| Compound | Space group | Method | Result |
|---|---|---|---|
| C24H34N2O2Si2 | P-1 | r2SCAN with spin–orbit coupling | valence-band spin splitting 0.00 meV; spin-splitting coefficient α_VB 0.00 eV Å; conduction-band spin splitting 0.00 meV; coefficient α of the linear-in-k spin splitting in the conduction band 0.00 eV Å |
| BiSbSe3 | Pnma | r2SCAN with spin–orbit coupling | valence-band spin splitting 0.00 meV; spin-splitting coefficient α_VB 0.00 eV Å; conduction-band spin splitting 0.00 meV; coefficient α of the linear-in-k spin splitting in the conduction band 0.00 eV Å |
| C10H6BrN3S | P-1 | r2SCAN with spin–orbit coupling | valence-band spin splitting 0.00 meV; spin-splitting coefficient α_VB 0.00 eV Å; conduction-band spin splitting 0.00 meV; coefficient α of the linear-in-k spin splitting in the conduction band 0.00 eV Å |
| AgPa2NbO8 | I-4 | r2SCAN with spin–orbit coupling | valence-band spin splitting 25 meV; spin-splitting coefficient α_VB 0.17 eV Å; conduction-band spin splitting 36 meV |
| RbGaSnF6 | P3 | r2SCAN with spin–orbit coupling | valence-band spin splitting 5 meV; conduction-band spin splitting 5 meV; coefficient α of the linear-in-k spin splitting in the conduction band 0.16 eV Å |
| C9H15NO | P21 | r2SCAN with spin–orbit coupling | valence-band spin splitting 2 meV; conduction-band spin splitting 0.00 meV |
| Ba3MoO6 | R-3 | r2SCAN with spin–orbit coupling | valence-band spin splitting 0.00 meV; spin-splitting coefficient α_VB 0.00 eV Å; conduction-band spin splitting 0.00 meV; coefficient α of the linear-in-k spin splitting in the conduction band 0.00 eV Å |
| CaScS2F | P4/nmm | r2SCAN with spin–orbit coupling | valence-band spin splitting 0.00 meV; spin-splitting coefficient α_VB 0.00 eV Å; conduction-band spin splitting 0.00 meV; coefficient α of the linear-in-k spin splitting in the conduction band 0.00 eV Å |